InLu3C [Pm-3m] was studied in GGA-PBEsol, where its shear modulus equals 79.1 GPa and its Young's modulus equals 185 GPa.
Within r²SCAN, antiperovskite Mn3CuN [Pm-3m] is found to have a shear modulus of 99 GPa and a Young's modulus of 237 GPa.
Within r²SCAN, Pd3CoFe4 [Im-3m] is found to have a magnetic moment of 1.98 μB/atom.
Within r²SCAN, Al9MnSi2(01-12) surface [P-3m1] is found to have a work function of 4.19 eV.
CaScCF [P4/nmm] was studied in r²SCAN, where its density equals 2.57 g/cm³, its energy above competing phases equals 154 meV/atom and its cohesive energy equals 5.40 eV/atom.
MgEuCsF6 [Imma] was studied in r2SCAN+rVV10, where its density equals 4.83 g/cm³, its energy above competing phases equals 61 meV/atom and its cohesive energy equals 4.87 eV/atom.
Experiment gives Sc2SrO4 (Pnma) a density of 4.59 g/cm³. Sc2SrO4 [Cmcm] was studied in r²SCAN, where its density equals 4.56 g/cm³, its energy above competing phases equals 32 meV/atom and its cohesive energy equals 6.65 eV/atom.
Within r²SCAN, WBa2PN5 [P-1] is found to have a density of 5.66 g/cm³ and a cohesive energy of 5.33 eV/atom.
Within r2SCAN+rVV10, TiHfSe3 [R3m] (remark: the magnetic order is undecided) is found to have a largest atomic moment of 0.88 μB, a magnetisation of 0.15 T, a size of the spin polarisation at Fermi level of 57 % and a lead of parallel spins over the best other order of 1 meV per magnetic atom.
Within r2SCAN+rVV10, Hg2Se [C2/c] is found to have a magnetic moment of 0.00 μB/atom.
TeO3 [Fddd] was studied in r²SCAN, where its magnetic moment equals 0.00 μB/atom.
Within GGA-PBEsol, BiY2Se [P63/mmc] (compare: mixture) is found to have a volume in PBEsol of 26.73 Å³ per atom and a formation energy in PBEsol of -1.389 eV per atom.
CeBN [Cmcm] (nonmagnetic calculation) was studied in r²SCAN, where its bulk modulus equals 172 GPa.
Within r²SCAN, Ti4FeCoRh4Sn4 [P-42m] is found to have a shear modulus of 59 GPa and a Young's modulus of 158 GPa.
In2Ag5La [P4/mmm] was studied in r²SCAN, where its volume equals 21.5 Å³/atom.
Within r²SCAN, VScO3 [R-3] is found to have a shear modulus of 82 GPa and a Young's modulus of 216 GPa.
Within r²SCAN, MoNb2O6 [P-421m] is found to have a volume of 11.7 Å³/atom.
Within r2SCAN+rVV10, Pb3O2 [Pmmn] is found to have a formation energy of -1.00 eV/atom.
MnBaSbSe4 [Pccm] was studied in r²SCAN, where its density equals 4.57 g/cm³, its energy above competing phases equals 37 meV/atom and its cohesive energy equals 3.62 eV/atom.
Within r²SCAN, tetragonal Heusler CoRh2Sb is found to have a bulk modulus of 201 GPa.
In experiments on MnSe (cubic, Fm-3m), the density is 5.45 g/cm³ (298 K). In experiments on MnSe (α, Fm-3m), the cohesive energy is 697.5 kJ/mol (298 K, mass spectrometry). β-MnSe was studied in r2SCAN+rVV10, where its density equals 4.54 g/cm³ and its cohesive energy equals 3.99 eV/atom.
Within r²SCAN, AlScMgSiN4 [Pc] is found to have a theoretical band gap of 3.76 eV.
cubic PbVO3 [Pm-3m] was studied in r²SCAN, where its magnetic moment equals 0.20 μB/atom.
HfO4C [P21/c] was studied in r2SCAN+rVV10, where its theoretical band gap equals 5.06 eV.
CoMg2H7 [Fm-3m] was studied in r²SCAN, where its theoretical band gap equals 1.55 eV.
Within r2SCAN+rVV10, ThHgTe2 [Fm-3m] is found to have a magnetic moment of 0.00 μB/atom.
Within r²SCAN, NbGa2O5 [Cc] is found to have a volume of 11.8 Å³/atom.
Within r²SCAN, HgCuF8 [P-1] is found to have a density of 5.28 g/cm³, an energy above competing phases of 124 meV/atom and a cohesive energy of 2.22 eV/atom.
Within r²SCAN, Zn3MgS4 [P-4m2] is found to have a formation energy of -1.14 eV/atom.
Within r2SCAN+U+rVV10, MoW2O7 [P2/c] is found to have a magnetic moment of 0.00 μB/atom.
Within r²SCAN, Ni9Ti2Hf [P63/mmc] is found to have a shear modulus of 101 GPa and a Young's modulus of 260 GPa.
Within r2SCAN+rVV10, VIn2AsSe6 [Imma] is found to have a volume of 25.3 Å³/atom.